DFT results

r²SCAN+rVV10 on r²SCAN geometries gives a single interstitial Li atom in a-ZnSnO3 (total charge +1, E_F halfway between the band edges, sample mean over cells with the metal at each cell's lowest-energy site) (remark: not checked against measurements; a learned potential made the glass) a solution energy with respect to elemental bulk Li of -3.56 eV and a dissolution energy with respect to a free Li atom of -5.18 eV.
PBEsol on r²SCAN geometries gives a single interstitial La atom in a-Ga2O3 (total charge +1, E_F halfway between the band edges, sample mean over cells with the metal at each cell's lowest-energy site) (remark: not checked against measurements; a learned potential made the glass) a solution energy with respect to elemental bulk La of -5.55 eV and a dissolution energy with respect to a free La atom of -10.29 eV.
rev-vdW-DF2 on r²SCAN+rVV10 geometries gives one Kr atom in hydrogenated amorphous carbon (a-C:H) with 36% H (modelled as C96H54) (at one cell's lowest site, centred 2.34 Å from the nearest atom of the undisturbed glass, closest contact Kr to H 2.44 Å) (remark: not checked against measurements; the glass is a bond-switching model) a binding energy of the dissolved species in the host (free gas as zero, negative if bound) of 0.63 eV.
PBEsol on r²SCAN geometries predicts that an extra Cu atom in amorphous SiO2 with one OH group to six Si (charge -1, Fermi level at mid-gap, mean over cells' lowest sites) (remark: not checked against measurements; the glass is a bond-switching model) has a solution energy with respect to elemental bulk Cu of 3.44 eV and a dissolution energy with respect to a free Cu atom of -0.64 eV.
DFT (r2SCAN) predicts that Ru on Mo's site in Mo2N in I41/amd (remark: not checked against measurements; the host's order may not be its lowest; the perfect host can distort, which makes this less sure; may not be converged with the cell's size) has a defect formation energy of dissolved Ru, chemical potentials fixed by bulk Ru and bulk Mo of 0.56 eV.
RPBE on rescaled r²SCAN geometries gives the V_Sc–H complex in ScAl3 in Pm-3m (H coordinated by 4 Al and 1 Sc, vacancy formation energy included, H referenced to H2 gas and removed Sc to elemental Sc) (remark: not checked against measurements) an E_sol (no ZPE) of 2.84 eV and a solution energy including r2SCAN zero-point energy of 2.84 eV.
RPBE on r²SCAN geometries gives Au on Si's site in CoSi2 in Fm-3m (rich limits set by the pure elements or spontaneous vacancies, ignoring other compounds) (remark: not checked against measurements) a solution energy of Au under Co-rich conditions, relative to bulk Au of 1.45 eV and a solution energy of Au under Si-rich conditions, relative to bulk Au of 2.07 eV.
DFT (r2SCAN) gives an extra Cu atom in amorphous Ru70Ta30 (relaxed from the largest voids, mean over sites) (remark: not checked against measurements; a learned potential made the glass) a solution energy with respect to elemental bulk Cu of 0.41 eV and a solution energy at the saddle point of the lowest-barrier hop, relative to bulk Cu of 1.77 eV.
r²SCAN+rVV10 on r²SCAN geometries gives a single interstitial Ir atom in a-HfSiO4 (total charge -1, E_F halfway between the band edges, sample mean over cells with the metal at each cell's lowest-energy site) (remark: not checked against measurements; a learned potential made the glass) a solution energy with respect to elemental bulk Ir of 3.87 eV and a dissolution energy with respect to a free Ir atom of -3.71 eV.
r²SCAN on r²SCAN+rVV10 geometries gives one CO molecule in H-containing amorphous SiOCN (11 at.% H, simulated as Si40O40N18C10H14) (min.-energy site, 1 cell, d(center–nearest atom) = 3.15 Å in pristine glass, min. contact d(O···H) = 2.95 Å) (remark: not checked against measurements; the glass is a bond-switching model; for the intact gas, which may also react with the glass) a binding energy of the dissolved species in the host (free gas as zero, negative if bound) of -0.15 eV.
DFT (r2SCAN) predicts that a single interstitial Tl atom in a-Si3N4 (total charge +2, E_F halfway between the band edges, sample mean over cells with the metal at each cell's lowest-energy site) (remark: not checked against measurements; a learned potential made the glass; charge or spin leaves the guest in some cells; the guest binds to a flaw of the glass in some cells; the glass settled further in some cells) has a solution energy with respect to elemental bulk Tl of 3.49 eV and a dissolution energy with respect to a free Tl atom of 1.40 eV.
RPBE on r²SCAN geometries predicts that Cu replacing Hf in HfB2 in P6/mmm (remark: not checked against measurements; may not be converged with the cell's size) has a defect formation energy of dissolved Cu, chemical potentials fixed by bulk Cu and bulk Hf of 4.52 eV.